GGA-PBEsol run on Sb-doped Rh(111) with 0.25 ML Sb substituted in the surface layer (remark: the added element's arrangement is assumed) finished: d-band centre of top-layer Rh relative to the Fermi level = -1.83 eV